Relaxed structures from a DFT study of F on O's site next to Ti on Hf's site in HfSiO4 (I41/amd)

They can include metastable forms and reference structures, such as a clean host or a free molecule. Learned potentials proposed many of the starting structures, and made any amorphous part.

A periodic cell (FHf29O119Si30Ti, charge +1), relaxed in HSE06:
180
Lattice="9.8859 3.2953 8.9375 3.2953 -9.8859 -8.9375 -3.2953 9.8859 -8.9375" pbc="T T T"
O -0.016 1.209 -15.979
O 1.213 -3.286 -14.478
O 1.211 0.007 -13.821
Hf 3.293 0.002 -13.406
Si 0.002 3.299 -13.408
O 3.303 -2.08 -12.991
O 3.339 2.082 -12.981
O 0.013 2.09 -12.328
O 0.015 4.507 -12.327
Si 3.295 -3.293 -11.915
Hf 0.004 0.009 -11.914
Si 3.391 3.292 -11.9
O 2.091 0.001 -11.505
O 4.521 0.008 -11.496
O -2.09 6.592 -11.504
O 2.079 -3.297 -10.84
O 4.509 -3.291 -10.84
O 2.165 3.293 -10.83
O 4.643 3.309 -10.839
Si 3.285 -6.592 -10.432
Si 3.302 0.001 -10.426
Hf 0.023 3.297 -10.434
Ti 6.588 3.18 -10.237
O 6.592 -1.17 -10.024
O 0.012 1.215 -10.015
O 6.59 1.274 -9.964
O 0.008 5.377 -10.015
O 3.283 -7.808 -9.359
O 3.288 -5.381 -9.355
O 3.314 1.216 -9.351
O 3.302 5.369 -9.357
O 3.295 -1.211 -9.349
Hf 3.297 -3.296 -8.939
Si 0.003 0.005 -8.935
Si 6.591 0.01 -8.917
Hf 3.299 3.294 -8.934
Hf 9.878 3.299 -8.935
Si 0.002 6.59 -8.937
O 1.207 -3.306 -8.529
O 5.382 -3.288 -8.526
O 1.221 3.291 -8.527
O 5.409 3.267 -8.543
O 7.769 3.268 -8.542
O 5.369 -6.591 -7.864
O 1.215 0.003 -7.859
O 5.377 0.001 -7.851
O 7.805 0.002 -7.852
O -1.212 6.592 -7.861
O 1.216 6.587 -7.863
Hf 3.286 -6.591 -7.457
Si 0.005 3.292 -7.45
Hf 3.3 6.584 -7.454
Si 6.594 -3.297 -7.448
Hf 3.294 -0.004 -7.445
Si 6.589 3.278 -7.423
O 3.29 -4.51 -7.037
O 3.291 -2.085 -7.034
O 3.306 2.08 -7.034
O 9.873 2.086 -7.034
O 3.311 4.499 -7.04
O 6.594 -4.511 -6.37
O 6.591 -2.087 -6.367
O -0.001 2.08 -6.369
O 6.589 2.069 -6.36
O 0.003 4.505 -6.374
O 6.589 4.495 -6.368
O 0.001 8.675 -6.372
Hf 6.574 -6.596 -5.96
Si 3.292 -3.298 -5.958
Hf 0.009 -0.006 -5.956
Si 3.299 3.291 -5.956
Si 9.881 3.298 -5.956
Hf 0.006 6.591 -5.958
Hf 6.591 6.584 -5.971
Hf 6.586 -0.012 -5.94
O 4.513 6.594 -5.554
O 8.675 6.595 -5.55
O 4.511 -6.592 -5.543
O 2.072 0.001 -5.538
O 4.499 -0.005 -5.534
O 8.672 0.001 -5.537
O 2.088 6.588 -5.546
O 2.08 -3.298 -4.88
O 4.505 -3.299 -4.882
O 8.679 -3.274 -4.873
O 2.082 3.294 -4.884
O 4.507 3.292 -4.876
O 8.672 3.3 -4.878
O 2.089 9.911 -4.878
Hf 6.584 -3.3 -4.469
Si 3.283 0 -4.462
Si 9.887 0.031 -4.47
Hf 0.002 3.297 -4.472
Hf 6.59 3.294 -4.454
Si 3.302 6.595 -4.472
O -0.005 5.379 -4.055
O 6.594 5.381 -4.059
O 6.589 7.806 -4.057
O 6.654 -5.383 -4.045
O 6.589 -1.218 -4.048
O -0.07 1.209 -4.045
O 6.586 1.208 -4.045
F 9.883 -5.327 -3.632
O 3.273 -1.211 -3.384
O 9.885 -1.182 -3.379
O 3.272 1.211 -3.384
O 9.885 1.226 -3.382
O 3.302 5.387 -3.39
O 3.301 7.814 -3.398
Hf 3.293 -3.295 -2.976
Hf 9.884 -3.184 -2.986
Si 6.581 -0.005 -2.97
Hf 3.289 3.3 -2.978
Si 6.599 6.594 -2.981
Hf 3.295 9.887 -2.986
O 5.385 -3.3 -2.57
O 7.815 -3.3 -2.566
O 11.951 -3.297 -2.567
O 1.199 3.295 -2.574
O 5.375 3.297 -2.564
O 7.804 3.3 -2.563
O 5.366 9.896 -2.559
O 1.125 0 -1.892
O 5.363 -0.004 -1.899
O 7.798 -0.008 -1.897
O 5.386 6.597 -1.902
O 7.816 6.592 -1.906
Si 6.596 -3.301 -1.492
Hf 3.267 0.001 -1.494
Hf 9.883 0.012 -1.466
Si 6.589 3.297 -1.493
Hf 3.3 6.596 -1.489
Si 6.585 9.891 -1.489
O 9.885 -4.619 -1.149
O 3.287 -2.083 -1.076
O 9.883 -2.142 -1.086
O 3.28 2.085 -1.079
O 9.887 2.084 -1.07
O 3.289 4.513 -1.078
O 6.593 -2.09 -0.414
O 6.589 2.083 -0.418
O 6.59 4.508 -0.413
O 6.592 8.679 -0.413
O 6.572 11.105 -0.414
Si 9.884 -3.4 -0.042
Hf 6.578 -0.007 -0.003
Si 3.286 3.298 -0.003
Hf 6.599 6.597 -0.006
O 2.07 -0.002 0.409
O 4.495 0.002 0.408
O 8.672 -0.006 0.411
O 4.51 6.597 0.411
O 8.682 6.586 0.408
O 8.676 -3.362 1.046
O 11.092 -3.359 1.046
O 4.5 3.298 1.073
O 8.675 3.3 1.076
Si 3.286 0 1.487
Si 9.884 -0.009 1.49
Hf 6.587 3.292 1.457
Hf 6.594 9.888 1.49
O 6.592 -1.217 1.904
O 6.586 1.21 1.892
O 6.59 5.369 1.917
O 6.594 7.803 1.897
O 9.879 -1.226 2.558
O 3.28 1.213 2.565
O 9.893 1.205 2.567
Si 6.59 0 2.971
Si 6.59 6.596 2.975
O 5.37 3.248 3.385
O 7.805 3.246 3.386
O 7.796 0.025 4.058
O 7.795 6.612 4.064
Si 6.587 3.175 4.413
Hf 9.888 -0.001 4.472
O 9.839 2.082 4.895
O 6.588 2.148 5.627
Si 9.786 3.293 5.975
O 8.534 3.309 7.036

A periodic cell (FHf29O119Si30Ti, net moment 1 μB), relaxed in HSE06:
180
Lattice="9.8859 3.2953 8.9375 3.2953 -9.8859 -8.9375 -3.2953 9.8859 -8.9375" pbc="T T T"
O 0.004 1.216 -15.97
Si 0.001 0.003 -14.896
O 1.214 -3.292 -14.476
O 1.213 0.006 -13.817
Hf 3.296 0.002 -13.405
Si -0.003 3.301 -13.409
O 3.297 -2.082 -12.992
O 3.319 2.083 -12.986
O 0.002 2.09 -12.332
O 0.002 4.511 -12.331
Si 3.295 -3.294 -11.916
Hf 0.004 0.013 -11.917
Si 3.355 3.291 -11.898
O 2.085 0.003 -11.501
O 4.508 -0.01 -11.504
O -2.084 6.592 -11.501
O 2.08 -3.293 -10.841
O 4.508 -3.298 -10.84
O 2.117 3.295 -10.843
O 4.568 3.299 -10.821
Si 3.291 -6.589 -10.431
Si 3.298 -0.002 -10.426
Hf 0.02 3.3 -10.429
Ti 6.589 3.169 -10.232
O 6.591 -1.237 -10.004
O 0.008 1.219 -10.014
O 6.591 1.17 -10.018
O 0.005 5.379 -10.013
O 3.295 -7.8 -9.356
O 3.29 -5.377 -9.355
O 3.291 5.379 -9.354
O 3.295 -1.215 -9.35
O 3.304 1.208 -9.347
Hf 3.298 -3.296 -8.937
Si 0.004 0.01 -8.935
Si 6.592 -0.024 -8.928
Hf 3.321 3.295 -8.945
Hf 9.857 3.298 -8.945
Si 0.001 6.59 -8.935
O 1.21 -3.292 -8.525
O 5.379 -3.306 -8.52
O 1.221 3.293 -8.528
O 5.371 3.292 -8.477
O 7.808 3.294 -8.476
O 5.371 -6.589 -7.862
O 1.215 0.002 -7.858
O 5.38 -0.014 -7.851
O 7.803 -0.015 -7.85
O -1.212 6.587 -7.859
O 1.214 6.592 -7.861
Hf 3.284 -6.595 -7.457
Si 0.01 3.293 -7.45
Hf 3.301 6.582 -7.454
Si 6.594 -3.303 -7.447
Hf 3.299 0 -7.446
Si 6.589 3.288 -7.42
O 3.286 -4.51 -7.036
O 3.293 -2.084 -7.033
O 3.293 2.076 -7.029
O 9.888 2.081 -7.027
O 3.291 4.507 -7.031
O 6.596 -4.514 -6.367
O 6.591 -2.091 -6.369
O 0 2.081 -6.37
O 0.007 4.506 -6.373
O -0.004 8.674 -6.372
O 6.59 2.073 -6.348
O 6.588 4.501 -6.346
Hf 6.574 -6.597 -5.957
Si 3.291 -3.298 -5.959
Hf 0.01 -0.004 -5.954
Si 3.295 3.292 -5.959
Hf 0.006 6.591 -5.958
Hf 6.59 6.583 -5.973
Hf 6.588 -0.006 -5.948
O 4.512 6.594 -5.554
O 8.672 6.594 -5.552
O 4.507 -6.585 -5.542
O 2.077 -0.002 -5.538
O 4.503 -0.004 -5.537
O 8.673 0.002 -5.536
O 2.086 6.594 -5.545
O 2.08 -3.296 -4.881
O 4.505 -3.301 -4.884
O 8.677 -3.27 -4.873
O 2.081 3.291 -4.881
O 4.504 3.292 -4.878
O 8.676 3.3 -4.879
O 2.083 9.898 -4.885
Hf 6.587 -3.299 -4.469
Si 3.29 -0.002 -4.463
Si 9.887 0.027 -4.468
Hf 0.001 3.295 -4.471
Hf 6.59 3.295 -4.461
Si 3.301 6.597 -4.472
O 6.586 -1.215 -4.051
O 0 5.38 -4.056
O 6.594 5.38 -4.052
O 6.594 7.804 -4.059
O 6.636 -5.383 -4.048
O -0.05 1.208 -4.049
O 6.587 1.21 -4.043
F 9.885 -5.312 -3.679
O 3.286 -1.214 -3.388
O 9.885 -1.179 -3.376
O 3.285 1.211 -3.388
O 9.886 1.23 -3.388
O 3.301 5.381 -3.398
O 3.302 7.808 -3.395
Hf 3.292 -3.295 -2.977
Hf 9.884 -3.194 -2.962
Si 6.582 -0.003 -2.972
Hf 3.292 3.295 -2.982
Si 6.599 6.594 -2.979
Hf 3.295 9.898 -2.965
O 5.378 -3.299 -2.569
O 7.803 -3.283 -2.572
O 11.965 -3.281 -2.573
O 1.207 3.293 -2.571
O 5.375 3.297 -2.563
O 7.805 3.3 -2.563
O 5.378 9.877 -2.566
O 1.173 -0.001 -1.905
O 5.368 -0.005 -1.898
O 7.799 -0.003 -1.898
O 5.386 6.591 -1.901
O 7.812 6.595 -1.902
Si 6.59 -3.297 -1.492
Hf 3.27 -0.001 -1.489
Hf 9.883 0.021 -1.471
Si 6.59 3.297 -1.493
Hf 3.3 6.585 -1.493
Si 6.589 9.886 -1.488
O 9.884 -4.518 -1.193
O 3.291 -2.084 -1.075
O 9.883 -2.084 -1.073
O 3.285 2.081 -1.077
O 9.888 2.092 -1.072
O 3.289 4.504 -1.081
O 6.59 -2.084 -0.416
O 6.589 2.084 -0.418
O 6.592 4.508 -0.413
O 6.593 8.673 -0.413
O 6.582 11.095 -0.409
Si 9.883 -3.361 -0.048
Hf 6.58 -0.006 0
Si 3.286 3.293 -0.002
Hf 6.598 6.595 -0.001
O 2.07 -0.004 0.408
O 4.497 0 0.414
O 8.671 0.008 0.414
O 4.513 6.579 0.417
O 8.68 6.588 0.414
O 8.677 -3.341 1.047
O 11.091 -3.34 1.047
O 4.502 3.296 1.069
O 8.675 3.302 1.072
Si 3.281 -0.002 1.486
Si 9.884 -0.003 1.49
Hf 6.587 3.293 1.46
Hf 6.59 9.89 1.49
O 6.593 -1.216 1.901
O 6.586 1.209 1.895
O 6.593 5.371 1.919
O 6.593 7.803 1.9
O 9.882 -1.221 2.556
O 3.28 1.212 2.563
O 9.892 1.209 2.567
Si 6.589 -0.003 2.975
Si 6.591 6.597 2.981
O 5.369 3.253 3.372
O 7.807 3.251 3.372
O 7.801 0.013 4.052
O 7.799 6.617 4.064
Si 6.588 3.173 4.404
Hf 9.883 -0.001 4.471
O 9.858 2.083 4.89
O 6.588 2.113 5.571
Si 9.821 3.292 5.977
O 8.609 3.3 7.053

A periodic cell (FHf29O119Si30Ti, charge -1, net moment 2 μB), relaxed in HSE06:
180
Lattice="9.8859 3.2953 8.9375 3.2953 -9.8859 -8.9375 -3.2953 9.8859 -8.9375" pbc="T T T"
O -0.02 1.175 -15.993
Si 0 0.002 -14.908
O 1.205 -3.314 -14.474
O 1.21 -0.006 -13.815
Hf 3.292 0.003 -13.407
Si 0.128 3.294 -13.341
O 3.288 -2.081 -13
O 3.296 2.076 -12.983
O 0.039 2.073 -12.305
O 0.04 4.515 -12.306
Si 3.292 -3.289 -11.913
Hf 0.008 -0.02 -11.92
Si 3.302 3.294 -11.918
O 2.084 -0.014 -11.497
O 4.509 -0.011 -11.503
O -2.084 6.591 -11.501
O 2.071 -3.269 -10.852
O 4.519 -3.272 -10.859
O 2.086 3.292 -10.838
O 4.511 3.3 -10.836
Si 3.303 -6.591 -10.454
Si 3.299 -0.018 -10.422
Hf 0.002 3.294 -10.403
Hf 6.601 3.3 -10.422
O 6.599 -1.211 -10.017
O 0.002 1.21 -10.005
O 6.583 1.212 -10.016
O -0.009 5.379 -10.008
O 3.292 -7.854 -9.47
O 3.291 -5.328 -9.47
O 3.298 1.208 -9.359
O 3.274 5.376 -9.356
O 3.301 -1.223 -9.342
Hf 3.293 -9.838 -8.914
Hf 3.292 -3.345 -8.913
Si 0.008 -0.006 -8.936
Si 6.591 0 -8.941
Hf 3.3 3.289 -8.942
Si -0.016 6.595 -8.941
O 1.199 -3.281 -8.526
O 5.389 -3.294 -8.533
O 1.211 3.295 -8.52
O 5.373 3.297 -8.518
O 7.791 3.278 -8.528
O 1.219 -0.001 -7.862
O 5.381 0.003 -7.864
O 7.8 -0.002 -7.863
O -1.223 6.591 -7.862
O 1.195 6.593 -7.865
O 5.504 -6.587 -7.843
Ti 3.406 -6.592 -7.605
Hf 3.299 -0.01 -7.454
Hf 3.26 6.591 -7.463
Si 6.593 -3.295 -7.45
Si -0.002 3.296 -7.444
Si 6.589 3.292 -7.446
O 3.273 -4.473 -7.055
O 3.297 -2.05 -7.007
O 9.886 2.047 -7.006
O 3.3 2.084 -7.043
O 3.292 4.51 -7.039
O 6.613 -4.497 -6.365
O 6.587 -2.079 -6.377
O -0.002 2.081 -6.375
O 6.596 2.079 -6.369
O -0.004 4.511 -6.375
O 6.568 4.499 -6.361
O -0.007 8.669 -6.379
Hf 6.573 -6.591 -5.998
Si 3.295 -3.3 -5.97
Hf 0.006 0 -5.952
Hf 6.59 -0.003 -5.958
Si 3.298 3.294 -5.966
Hf -0.02 6.594 -5.953
Hf 6.489 6.59 -5.995
O 4.47 6.593 -5.565
O 4.519 -6.593 -5.526
O 2.084 0.011 -5.543
O 4.514 0.014 -5.543
O 8.665 -0.02 -5.538
O 2.06 6.594 -5.547
F 8.603 6.592 -5.234
O 2.086 -3.306 -4.872
O 4.506 -3.294 -4.879
O 8.675 -3.291 -4.878
O 2.083 3.295 -4.899
O 4.509 3.292 -4.886
O 8.678 3.306 -4.876
O 2.083 9.882 -4.882
Hf 6.59 -3.302 -4.471
Si 3.299 0.006 -4.473
Si 9.878 -0.013 -4.465
Hf 0.001 3.297 -4.469
Hf 6.596 3.293 -4.467
Si 3.268 6.595 -4.471
O 6.587 -1.216 -4.055
O 0.002 1.208 -4.057
O 6.599 1.21 -4.051
O -0.004 5.384 -4.056
O 6.565 5.381 -4.066
O 6.563 7.804 -4.064
O 6.59 -5.374 -4.047
O 9.881 -5.376 -3.387
O 3.304 -1.208 -3.399
O 9.882 -1.221 -3.382
O 3.299 1.216 -3.398
O 9.874 1.204 -3.395
O 3.292 5.38 -3.406
O 3.298 7.808 -3.402
Hf 3.298 -3.279 -2.984
Hf 9.897 -3.298 -2.964
Si 0.002 -0.003 -2.975
Si 6.593 -0.005 -2.978
Hf 3.298 3.296 -2.986
Si 6.584 6.593 -2.987
Hf 3.294 9.891 -2.98
O 5.377 -3.29 -2.567
O 7.807 -3.295 -2.555
O 11.974 -3.297 -2.604
O 1.224 3.297 -2.601
O 5.394 3.295 -2.57
O 7.814 3.304 -2.572
O 5.378 9.897 -2.566
O 1.225 -0.02 -1.918
O 5.379 0.002 -1.905
O 7.805 -0.013 -1.902
O 5.379 6.592 -1.903
O 7.81 6.595 -1.922
Si 6.588 -3.295 -1.491
Hf 3.289 0.009 -1.491
Hf 9.894 -0.012 -1.481
Si 6.606 3.299 -1.492
Hf 3.288 6.589 -1.491
Si 6.589 9.9 -1.485
O 9.909 -4.505 -1.053
O 3.294 -2.081 -1.08
O 9.91 -2.092 -1.052
O 3.33 2.088 -1.095
O 9.882 2.079 -1.077
O 3.332 4.508 -1.097
O 6.572 -2.082 -0.416
O 6.621 2.081 -0.424
O 6.621 4.516 -0.423
O 6.589 8.675 -0.421
O 6.589 11.106 -0.407
Si 9.91 -3.298 0.045
Hf 6.59 0.004 -0.003
Si 3.357 3.299 -0.009
Hf 6.586 6.594 -0.003
O 2.094 0 0.406
O 4.513 0.002 0.414
O 8.667 -0.007 0.42
O 4.513 6.591 0.414
O 8.674 6.593 0.413
O 4.594 3.297 1.039
O 8.624 -3.297 1.059
O 8.687 3.29 1.082
O 11.027 -3.298 1.204
Si 3.298 0.001 1.488
Si 9.883 0 1.493
Hf 6.611 3.299 1.497
Hf 6.583 9.893 1.486
O 6.582 -1.214 1.904
O 6.599 1.211 1.903
O 6.597 5.382 1.901
O 6.585 7.803 1.898
O 9.862 -1.205 2.578
O 3.318 1.202 2.573
O 9.889 1.214 2.568
Si 6.589 0 2.979
Si 6.587 6.594 2.979
O 5.378 3.301 3.389
O 7.807 3.298 3.404
O 7.803 6.592 4.047
O 7.801 0.005 4.056
Hf 9.887 0.004 4.472
Si 6.582 3.299 4.47
O 9.891 2.083 4.877
O 6.579 2.083 5.542
O 8.663 3.269 7.019

A periodic cell (FHf29O119Si30Ti, charge +1), relaxed in DD-r2SCAN (26.9% exact exchange):
180
Lattice="9.8282 3.2761 8.9057 3.2761 -9.8282 -8.9057 -3.2761 9.8282 -8.9057" pbc="T T T"
O -0.016 1.203 -15.917
O 1.208 -3.268 -14.422
O 1.207 0.005 -13.776
Hf 3.274 0.001 -13.358
Si 0.002 3.278 -13.361
O 3.284 -2.067 -12.941
O 3.321 2.067 -12.93
O 0.014 2.074 -12.288
O 0.016 4.482 -12.288
Si 3.276 -3.275 -11.873
Hf 0.004 0.007 -11.871
Si 3.371 3.272 -11.858
O 2.078 0 -11.46
O 4.497 0.007 -11.451
O -2.075 6.553 -11.459
O 2.065 -3.28 -10.806
O 4.485 -3.273 -10.805
O 2.152 3.272 -10.796
O 4.62 3.292 -10.808
Si 3.266 -6.555 -10.395
Si 3.283 0 -10.389
Hf 0.025 3.277 -10.398
Ti 6.551 3.165 -10.206
O 6.554 -1.167 -9.985
O 0.012 1.208 -9.976
O 0.009 5.343 -9.975
O 6.552 1.266 -9.927
O 3.265 -7.765 -9.33
O 3.269 -5.349 -9.326
O 3.275 -1.206 -9.32
O 3.295 1.21 -9.323
O 3.283 5.335 -9.328
Hf 3.278 -3.277 -8.907
Si 0.004 0.003 -8.904
Si 6.553 0.01 -8.887
Hf 3.281 3.274 -8.901
Hf 9.82 3.279 -8.902
Si 0.002 6.551 -8.905
O 1.202 -3.289 -8.494
O 5.35 -3.269 -8.492
O 5.376 3.247 -8.51
O 7.727 3.249 -8.509
O 1.217 3.271 -8.493
O 5.336 -6.553 -7.84
O 1.21 0.002 -7.835
O 5.344 0.001 -7.828
O 7.761 0.002 -7.829
O 1.211 6.547 -7.839
O -1.206 6.553 -7.837
Hf 3.267 -6.553 -7.431
Si 6.556 -3.278 -7.422
Hf 3.276 -0.005 -7.419
Si 0.005 3.272 -7.424
Si 6.551 3.258 -7.399
Hf 3.281 6.545 -7.428
O 3.272 -4.486 -7.008
O 3.271 -2.072 -7.005
O 3.288 2.066 -7.005
O 9.815 2.071 -7.005
O 3.292 4.473 -7.011
O 6.556 -4.487 -6.352
O 0 2.065 -6.35
O 0.003 4.479 -6.355
O 6.551 4.469 -6.35
O 0.002 8.622 -6.353
O 6.554 -2.074 -6.349
O 6.551 2.054 -6.342
Hf 6.537 -6.558 -5.938
Si 3.273 -3.28 -5.938
Hf 0.009 -0.007 -5.936
Hf 6.548 -0.012 -5.92
Si 3.28 3.271 -5.934
Si 9.824 3.278 -5.934
Hf 6.553 6.544 -5.95
Hf 0.006 6.551 -5.937
O 4.487 -6.554 -5.52
O 2.059 0.001 -5.515
O 4.475 -0.006 -5.511
O 8.62 0 -5.513
O 2.074 6.549 -5.522
O 4.488 6.555 -5.531
O 8.623 6.555 -5.527
O 2.067 -3.28 -4.867
O 4.481 -3.28 -4.869
O 8.628 -3.26 -4.86
O 2.069 3.275 -4.871
O 4.483 3.272 -4.863
O 8.62 3.279 -4.864
O 2.076 9.854 -4.865
Hf 6.546 -3.282 -4.453
Si 9.829 0.028 -4.454
Hf 0.003 3.276 -4.456
Si 3.283 6.556 -4.456
Si 3.265 -0.001 -4.446
Hf 6.552 3.273 -4.439
O 6.614 -5.35 -4.027
O 6.552 -1.214 -4.03
O -0.068 1.203 -4.027
O 6.548 1.202 -4.027
O -0.006 5.345 -4.036
O 6.556 5.346 -4.041
O 6.551 7.761 -4.039
F 9.825 -5.294 -3.614
O 3.254 -1.206 -3.376
O 9.828 -1.18 -3.372
O 3.253 1.205 -3.377
O 9.827 1.218 -3.374
O 3.283 5.354 -3.383
O 3.283 7.77 -3.39
Hf 3.274 -3.277 -2.965
Hf 9.827 -3.172 -2.976
Si 6.543 -0.006 -2.96
Hf 3.271 3.28 -2.967
Si 6.562 6.554 -2.971
Hf 3.276 9.83 -2.975
O 5.352 -3.281 -2.557
O 7.771 -3.284 -2.553
O 11.88 -3.281 -2.554
O 1.195 3.275 -2.561
O 5.342 3.277 -2.551
O 7.761 3.279 -2.55
O 5.334 9.838 -2.546
O 1.12 -0.001 -1.889
O 5.33 -0.005 -1.897
O 7.754 -0.01 -1.895
O 5.354 6.557 -1.9
O 7.773 6.553 -1.904
Si 6.557 -3.283 -1.487
Hf 3.247 0 -1.489
Hf 9.825 0.008 -1.462
Si 6.551 3.277 -1.488
Hf 3.281 6.558 -1.484
Si 6.547 9.832 -1.483
O 9.827 -4.597 -1.142
O 3.268 -2.07 -1.069
O 9.826 -2.131 -1.079
O 3.261 2.071 -1.071
O 9.829 2.068 -1.062
O 3.271 4.488 -1.07
O 6.555 -2.077 -0.417
O 6.551 2.068 -0.421
O 6.552 4.482 -0.416
O 6.554 8.625 -0.415
O 6.533 11.041 -0.417
Si 9.826 -3.382 -0.042
Hf 6.54 -0.008 -0.004
Si 3.267 3.278 -0.003
Hf 6.562 6.557 -0.006
O 2.056 -0.003 0.412
O 4.471 0.001 0.411
O 8.62 -0.008 0.413
O 8.63 6.547 0.41
O 4.486 6.558 0.414
O 8.624 -3.345 1.037
O 11.029 -3.342 1.038
O 4.476 3.277 1.065
O 8.623 3.279 1.069
Si 3.267 -0.001 1.482
Si 9.826 -0.01 1.485
Hf 6.549 3.273 1.453
Hf 6.556 9.829 1.485
O 6.553 -1.212 1.901
O 6.549 1.205 1.89
O 6.553 5.335 1.913
O 6.556 7.758 1.895
O 9.821 -1.222 2.544
O 3.262 1.206 2.552
O 9.835 1.198 2.553
Si 6.552 0 2.961
Si 6.552 6.555 2.964
O 5.338 3.233 3.379
O 7.761 3.231 3.38
O 7.752 0.026 4.04
O 7.751 6.568 4.046
Si 6.549 3.161 4.4
Hf 9.83 -0.002 4.455
O 9.781 2.067 4.882
O 6.55 2.136 5.605
Si 9.729 3.274 5.953
O 8.48 3.292 7.004

A periodic cell (FHf29O119Si30Ti, net moment 1 μB), relaxed in DD-r2SCAN (26.9% exact exchange):
180
Lattice="9.8282 3.2761 8.9057 3.2761 -9.8282 -8.9057 -3.2761 9.8282 -8.9057" pbc="T T T"
O 0.006 1.21 -15.909
Si 0.002 0.002 -14.843
O 1.209 -3.274 -14.421
O 1.208 0.005 -13.772
Hf 3.277 0.001 -13.357
Si -0.003 3.28 -13.362
O 3.277 -2.069 -12.942
O 3.301 2.068 -12.937
O 0.003 2.075 -12.292
O 0.003 4.485 -12.291
Si 3.276 -3.276 -11.874
Hf 0.004 0.011 -11.875
Si 3.337 3.272 -11.856
O 2.071 0.002 -11.456
O 4.484 -0.012 -11.459
O -2.07 6.553 -11.456
O 2.066 -3.275 -10.807
O 4.483 -3.279 -10.806
O 2.104 3.274 -10.809
O 4.546 3.281 -10.789
Si 3.272 -6.552 -10.394
Si 3.279 -0.003 -10.389
Hf 0.021 3.279 -10.393
Ti 6.551 3.157 -10.201
O 6.553 -1.233 -9.964
O 0.008 1.212 -9.975
O 6.553 1.163 -9.979
O 0.005 5.344 -9.974
O 3.277 -7.757 -9.327
O 3.27 -5.345 -9.326
O 3.276 -1.211 -9.321
O 3.286 1.202 -9.319
O 3.272 5.344 -9.325
Hf 3.279 -3.278 -8.906
Si 0.005 0.008 -8.904
Si 6.554 -0.024 -8.898
Hf 3.302 3.275 -8.913
Hf 9.8 3.278 -8.913
Si 0.001 6.551 -8.904
O 1.205 -3.274 -8.492
O 5.346 -3.288 -8.486
O 1.217 3.272 -8.494
O 5.338 3.273 -8.442
O 7.765 3.275 -8.442
O 5.338 -6.551 -7.838
O 1.21 0.001 -7.835
O 5.347 -0.015 -7.827
O 7.76 -0.015 -7.827
O -1.206 6.548 -7.836
O 1.209 6.553 -7.838
Hf 3.266 -6.557 -7.431
Si 6.556 -3.285 -7.421
Hf 3.28 -0.001 -7.42
Si 0.01 3.273 -7.424
Si 6.551 3.268 -7.394
Hf 3.282 6.543 -7.428
O 3.267 -4.487 -7.008
O 3.274 -2.072 -7.004
O 3.273 2.062 -7
O 9.832 2.066 -6.998
O 3.271 4.482 -7.002
O 6.553 -2.078 -6.35
O 0.001 2.066 -6.352
O 0.007 4.48 -6.355
O -0.004 8.621 -6.354
O 6.557 -4.491 -6.349
O 6.552 2.058 -6.33
O 6.55 4.475 -6.327
Hf 6.552 6.543 -5.952
Hf 6.536 -6.559 -5.936
Si 3.272 -3.28 -5.938
Hf 0.011 -0.005 -5.934
Hf 6.55 -0.007 -5.928
Si 3.276 3.272 -5.938
Hf 0.006 6.552 -5.937
O 4.483 -6.548 -5.519
O 2.064 -0.003 -5.515
O 4.479 -0.005 -5.514
O 8.621 0 -5.513
O 2.072 6.555 -5.521
O 4.487 6.556 -5.53
O 8.62 6.555 -5.529
O 2.066 -3.278 -4.869
O 4.481 -3.283 -4.871
O 8.626 -3.256 -4.86
O 2.068 3.271 -4.868
O 4.48 3.272 -4.865
O 8.624 3.28 -4.866
O 2.069 9.84 -4.871
Hf 6.548 -3.281 -4.454
Si 9.83 0.025 -4.453
Hf 0.002 3.275 -4.455
Si 3.282 6.558 -4.456
Si 3.271 -0.002 -4.448
Hf 6.553 3.274 -4.445
O 6.596 -5.351 -4.03
O 6.548 -1.211 -4.033
O -0.048 1.202 -4.032
O 6.549 1.204 -4.025
O 0 5.345 -4.038
O 6.556 5.346 -4.033
O 6.556 7.759 -4.041
F 9.828 -5.28 -3.66
O 3.267 -1.21 -3.381
O 9.828 -1.177 -3.369
O 3.266 1.204 -3.381
O 9.828 1.222 -3.38
O 3.282 5.347 -3.39
O 3.283 7.765 -3.387
Hf 3.273 -3.277 -2.967
Hf 9.827 -3.182 -2.953
Si 6.544 -0.005 -2.962
Hf 3.273 3.276 -2.971
Si 6.561 6.555 -2.969
Hf 3.276 9.841 -2.954
O 5.346 -3.281 -2.556
O 7.759 -3.266 -2.559
O 11.894 -3.264 -2.56
O 1.202 3.273 -2.558
O 5.343 3.277 -2.551
O 7.762 3.279 -2.55
O 5.346 9.818 -2.554
O 1.168 -0.002 -1.903
O 5.334 -0.006 -1.896
O 7.755 -0.004 -1.896
O 5.354 6.552 -1.899
O 7.769 6.555 -1.9
Si 6.552 -3.279 -1.487
Hf 3.251 -0.002 -1.485
Hf 9.826 0.017 -1.467
Si 6.552 3.277 -1.488
Hf 3.281 6.546 -1.489
Si 6.55 9.827 -1.483
O 9.827 -4.496 -1.185
O 3.272 -2.071 -1.067
O 9.826 -2.074 -1.066
O 3.266 2.066 -1.07
O 9.83 2.076 -1.065
O 3.271 4.478 -1.073
O 6.553 -2.071 -0.419
O 6.551 2.069 -0.421
O 6.554 4.482 -0.417
O 6.555 8.62 -0.415
O 6.544 11.032 -0.413
Si 9.826 -3.344 -0.048
Hf 6.541 -0.006 -0.001
Si 3.268 3.273 -0.003
Hf 6.56 6.556 -0.002
O 2.057 -0.005 0.41
O 4.473 0 0.416
O 8.618 0.006 0.416
O 4.489 6.539 0.419
O 8.628 6.549 0.416
O 8.625 -3.324 1.038
O 11.028 -3.323 1.039
O 4.478 3.275 1.061
O 8.623 3.281 1.064
Si 3.262 -0.002 1.481
Si 9.827 -0.004 1.484
Hf 6.55 3.273 1.455
Hf 6.552 9.831 1.485
O 6.555 -1.211 1.898
O 6.548 1.204 1.893
O 6.555 5.337 1.915
O 6.555 7.758 1.897
O 9.824 -1.217 2.542
O 3.262 1.206 2.55
O 9.834 1.203 2.553
Si 6.551 -0.004 2.965
Si 6.553 6.557 2.97
O 5.337 3.239 3.366
O 7.763 3.237 3.366
O 7.758 0.013 4.034
O 7.755 6.573 4.045
Si 6.55 3.159 4.39
Hf 9.825 -0.002 4.455
O 9.8 2.068 4.876
O 6.55 2.1 5.547
Si 9.764 3.272 5.955
O 8.555 3.282 7.022
